At the RPBE on rescaled r2SCAN geometries level, He at a vacancy trap site in cubic tungsten (W) in Im-3m (He next to 14 W) (remark: not checked against measurements) shows a binding energy of interstitial He to the vacancy (positive if they attract, without zero-point energy) of 4.78 eV and a binding energy of interstitial He to the vacancy (positive if they attract, with zero-point energy from r2SCAN) of 4.78 eV.

At the DD-PBE0 level, an interstitial H2 molecule in 5:1:3 amorphous In-Ga-Zn oxide (ratio In:Ga:Zn) (Fermi level at the conduction band minimum, against H2 gas) (remark: a learned potential made the glass; not checked against measurements) shows a standard deviation over sites beside voids of the formation energy (charge 0, where H2 stays whole) of 0.15 eV.

According to RPBE//rev-vdW-DF2, the reaction 13/15 Al3Ta(s) + TaI5(g) → 14/15 Ta2Al(s) + 5/3 AlI3(s) (remark: this method missed its lab check, putting depositions too far uphill) has an electronic reaction energy of -0.88 eV, a reaction free energy with each gas at 1 bar (200 °C) of -0.06 eV, a reaction free energy with each gas at 1 bar (300 °C) of 0.09 eV and a reaction free energy with each gas at 1 bar (400 °C) of 0.24 eV.

At the r2SCAN level, off-center C on Al's site in Re2Al in I4/mmm shows a relaxation volume (216-site supercell) of -1.2 Å³, a distance from the defect atom to the nearest Re atom of 2.05 Å, a displacement of the C defect atom from the center of its site of 1.27 Å and a Bader charge of the C defect atom of -1.14 e.

At the PBE0-D3(BJ)/SMD//B3LYP-D4 with no outer waters level, the aqueous conversion of [La(C2H3O2)(H2O)8]²⁺ (tricapped trigonal prismatic, singlet, ligand bound by 1 carboxyl O) to [La(C2H3O2)(H2O)7]²⁺ (dodecahedral, singlet, ligand bound by 1 carboxyl O) (balanced by liquid water; ligand, in any protonation state: acetate) (remark: not checked against measurements) shows a standard Gibbs energy change at 25 °C of 1.6 kJ/mol.

According to a collision-limit estimate on ωB97M-V//PBE0-D3(BJ), the gas-phase reaction TaF3 → TaF2 + F (remark: not checked against measurements; may be wrong, to judge by measurements; a ground state's spin is unsure) has a log10 of an upper bound on the high-pressure rate constant in s⁻¹ (200 °C) of -52.8, a log10 of an upper bound on the high-pressure rate constant in s⁻¹ (300 °C) of -40.6 and a log10 of an upper bound on the high-pressure rate constant in s⁻¹ (400 °C) of -32.1.

According to HSE06-D3(BJ)//r2SCAN+rVV10, the reaction Ru(tmm)(CO)3 → Ru(tmm)(CO)2* + CO (Ru(tmm)(CO)3 = tricarbonyl(trimethylenemethane)ruthenium) at a full inhibitor layer of bis(dimethylamino)dimethylsilane (bound by SiMe2(NMe2)2 + H* → SiC4H12N* + C2H7N; 2.0 per nm²), less one molecule per cell, on OH- and NH-terminated β-Si3N4(0001) (6.0 OH/nm², 6.0 NH/nm²) (1.50 nm² cell) (remark: not checked against measurements; the reference layer relaxed to a lower form; the slab has a lower form) has a transition-state energy (relative to the separated reactants) of 0.97 eV, an activation barrier (from the adsorbed state) of 1.77 eV, a shift of the transition-state energy by the inhibitor (inhibited less uninhibited surface, each at its best site) of -0.17 eV, a reaction energy (from the separated reactants to the adsorbed products) of 0.64 eV and a reaction energy (from the separated reactants to the separated products) of 0.65 eV.

At the r2SCAN+rVV10 level, polar orthorhombic Hf0.5Zr0.5O2 (space group Pca2_1) with 6.25% of the cations replaced by Ga and 6.25% by Ta (stress-free, one quasi-random Hf14Zr14Ga2Ta2O64 cell, uniform polarization reversal through the tetragonal structure) (remark: not checked against measurements) shows a switching barrier of 38.0 meV per formula unit, an energy of the reversed state relative to the start, with the dopants left in place of 2.5 meV per formula unit and a spontaneous polarization (half the charge switched along c) of 49.7 μC/cm².

According to r2SCAN, an O atom (bonded to 2 In and 1 Ga at 2.03 to 2.08 Å) in a-In-Ga-O (cation ratio In:Ga = 3:1) (defect-free, quenched sample 4) (remark: such values missed their lab check; a learned potential made the glass) has a quadrupole coupling C_Q of ¹⁷O of 5.22 MHz and a field-gradient asymmetry η of 0.63.

At the r2SCAN+rVV10 level, tetragonal (P42/nmc) Hf0.5Zr0.5O2:Ga with Ga at a cation-site fraction of 12.5% and compensating V_O at an O-site fraction of 3.12% (stress-free, one quasi-random Hf14Zr14Ga4O62 cell) (remark: the tetragonal cell is distorted, and is tetragonal only on average) shows an effective coordination number of O of 3.2 and a mean bond length of O of 2.106 Å.

According to scalar-relativistic Hartree-Fock, a pair of neutral Sb and Au atoms in vacuum (lowest electronic state found, relative to the separate atoms) (remark: not checked against measurements) has an interaction energy (1.5 Å apart) of 38.72 eV, an interaction energy (1.6 Å apart) of 24.77 eV, an interaction energy (1.8 Å apart) of 9.663 eV, an interaction energy (2 Å apart) of 3.187 eV, an interaction energy (2.2 Å apart) of 0.493 eV and an interaction energy (2.4 Å apart) of -0.503 eV.

At the harmonic transition-state theory on optB88-vdW//rev-vdW-DF2 level, cyclo[C(CHCH)CCHCHCHCH](ads) + O(ads) → cyclo[C(CCH)CCHCHCHCH](ads) + OH(ads) on Ru(10-15) (remark: the same calculation in rev-vdW-DF2 missed its lab check on barriers) shows a log10 of the forward rate constant in s⁻¹ (200 °C, per site at unit coverages) of -0.8, a log10 of the forward rate constant in s⁻¹ (300 °C, per site at unit coverages) of 1.7, a log10 of the forward rate constant in s⁻¹ (400 °C, per site at unit coverages) of 3.4 and a log10 of the backward rate constant in s⁻¹ (300 °C, per site at unit coverages) of 1.2.

At the a mean-field microkinetic model on r2SCAN+rVV10//rev-vdW-DF2 (worse than guessing on published processes) level, thermal ALD of Co on Co(0001) from Co(CO)3(NO), then HCOOH (doses: 10 Pa for 2 s then 100 Pa for 10 s, with 5 s purges) (remark: this model missed its lab check; the model has no sink for the precursor's carbon, so any that stays limits growth; near this end, the cycles swing, perhaps falsely, and their mean is taken) shows a lowest temperature of the ALD window (scanned from 50 to 400 °C) of 150 °C.

According to transition-state theory on optB88-vdW//r2SCAN+rVV10, the reaction O-H* + Ru(cymene)(chd) → O-Ru(cymene)(chd·H)* (Ru(cymene)(chd) = (1,3-cyclohexadiene)(p-cymene)ruthenium) on Cu2O(100) with 5.6 bridging OH per nm² (a model of copper's native oxide) (1.43 nm² cell, gas at 10 Pa) (remark: r2SCAN+rVV10 missed its lab check on sticking probabilities; a lower path may exist; crowded by its periodic images; the product can fall back, so it assumes a further step that takes 1 s) has a log10 of the net rate per site in s⁻¹, ignoring competing reactions (150 °C) of -11.8, a log10 of the net rate per site in s⁻¹, ignoring competing reactions (250 °C) of -12.0, a log10 of the net rate per site in s⁻¹, ignoring competing reactions (350 °C) of -12.8 and a log10 of the net rate per site in s⁻¹, ignoring competing reactions (450 °C) of -13.3.

According to CCSD(T)//ωB97X-D3(BJ), the gas-phase ion-pair formation e⁻ + Si(OH)3(OMe) → Si(OH)2(OMe)⁺ + OH⁻ + e⁻ (remark: not checked against measurements) has a thermochemical threshold energy at 0 K of 10.60 eV.

According to ωB97M-V/SMD//B3LYP-D4, the aqueous cleavage of the Si-O bond of SiH-O at a corner of the cage Si4O6, whose other corners bear H (a cluster model of hydrogen silsesquioxane) by F⁻ (3 further explicit waters, etchant at 1 mol/L, associative path) (remark: this method missed its lab check) has a Gibbs energy of the reactant complex relative to the separated reactants (25 °C) of 43.7 kJ/mol, a Gibbs energy of the intermediate relative to the separated reactants (adduct, 25 °C) of -3.3 kJ/mol, a Gibbs energy of the second transition state relative to the separated reactants (Si-O breaks, 25 °C) of 2.4 kJ/mol and a Gibbs energy of the product complex relative to the separated reactants (25 °C) of -57.5 kJ/mol.